[a mean-field microkinetic model on optB88-vdW//rev-vdW-DF2 (worse than guessing on published processes)] thermal ALD of RuAl on Al-terminated RuAl(100) using Ru(CO)5 and then Al(C2H5)3, doses: 10 Pa for 2 s then 100 Pa for 10 s, with 5 s purges (remark: this model missed its lab check; growth from the precursor alone may be false; the model has no sink for the precursor's carbon, so any that stays limits growth; unlimited, CVD-like growth from an endless supply of gas, off the film's composition, with solid Al2O3 favoured; the co-reactant alone keeps depositing its own metal): net Al loading per cycle at T = 400 °C = 16000 atoms/nm², net Ru loading per cycle at T = 400 °C = 0.20 atoms/nm²